First-principles data

## Cu5AlTe4 [P-42m]
r²SCAN results
heat of formation: -0.1 eV/atom

## SiSeF8 [P-3]
r2SCAN+rVV10 results
heat of formation: -2.6 eV/atom